crystal; space group; case; functional; remark; result
InAgIrMg; F-43m; -; PBEsol; -; min. optical phonon freq. at Γ (imag. as negative) 97.22 cm-1
Ga4Mn3 (0001); R-3m; slab thickness = 13.0 Å; PBEsol; -; "electronic DOS in a window of about ±0.2 eV centered on the Fermi energy 0.589 states/eV per atom; electron spin polarization in an energy window around EF -44.88 %; max. atomic spin moment ms 2.697 μB"
CaBa5; P-62m; -; PET-OMAD-S (machine-learned potential); -; volume per atom 54.9 Å^3/atom
Ti3Zr2N5; Immm; -; SG4; doubtful: it includes the strain energy of another functional's geometry; E_form -1.80 eV atom⁻¹
MnWVTi; F-43m; -; MACE-MPA-0 (machine-learned potential); -; "polycrystalline shear modulus in the Voigt-Reuss-Hill approximation 62.68 GPa; VRH Young's modulus 170.6 GPa; second-order elastic constant C11 339.0 GPa; second-order elastic constant C12 137.5 GPa; second-order elastic constant C44 45.17 GPa; Poisson's ratio from the Hill-averaged bulk and shear moduli 0.361"
Li4Cl3Br; Pm-3m; -; mTASK; -; 50th-percentile optical transition energy 13.43 eV
MoZr5 (110); P4/mmm; slab thickness = 4.7 Å; HSE06; doubtful: it includes the strain energy of another functional's geometry; surface formation energy 1.50 J/m2
Sn2NiF6; P-3; sheet, 1 layer; r2SCAN; -; electron affinity (EA) 3.98 eV
AuRh2Mg8 (001); C2/m; slab thickness = 6.2 Å; MACE-MPA-0 (machine-learned potential); -; surface formation energy 0.97 J/m2
CuLa3O6; Cmc21; V_O (q = 0) (site 4 of 4), 40-atom supercell; revPBE0; doubtful; computed largest gap near EF 2.720 eV
InBiSe2; R3m; -; HSEsol; -; computed minimum direct band gap 0.792 eV
Rb2Cs2OBr2; I4/mmm; -; DD-PBE0; -; "computed largest gap near EF 3.779 eV; computed HOMO-LUMO energy gap ΔEHL 3.779 eV"
Zr5HfP6; C2/m; Ta_Zr (site 3 of 3), 1/15 substitution; PBEsol; -; ΔE_sub 1.90 eV
scandium(III) telluride (010); P21/m; slab thickness = 8.1 Å; LDA; -; electron affinity (EA) 4.67 eV
TaNi3; R-3m; (0001) surface, 19.2 Å film; r2SCAN; -; surface formation energy 2.38 J/m2
AlInPSb; P3m1; -; PBEsol; without LO-TO splitting; highest-frequency Γ mode without LO–TO splitting 404 cm-1
PtCr2WN; P4/mmm; V_Cr (q = 0), 40-atom host supercell, chemical potentials taken from the elemental phases; PBEsol; -; formation energy E_f 0.97 eV
Mo3Ge4Si2; C2/m; -; HSE06; -; electronic DOS in a window of about ±0.4 eV centered on the Fermi energy 0.084 states/eV per atom
BiCuO2 (010); C2/m; slab thickness = 3.6 Å; HISS; -; electron affinity (EA) 2.68 eV
lanthanum polonide; Fm-3m; -; HISS; doubtful: the k-mesh, or the interpolation on it, may be too coarse; electronic DOS in a window of about ±0.4 eV centered on the Fermi energy 0.651 states/eV per atom
La2Ir3Ga; R-3m; Pd substituting for Ir, 1 in 12; r²SCAN+rVV10; -; electronic DOS in a window of about ±0.4 eV centered on the Fermi energy 0.506 states/eV per atom
Sn8Co; P-62m; -; HSE06; -; electronic DOS in a window of about ±0.2 eV centered on the Fermi energy 0.434 states/eV per atom
MgSb2F8; C2/m; -; r²SCAN+D3(BJ); -; computed minimum direct band gap 5.485 eV
Al2Ni3Sr; P6/mmm; Zn_Al, 1/12 substitution; vdW-DF-cx; doubtful: it includes the strain energy of another functional's geometry; ΔE_sub 0.59 eV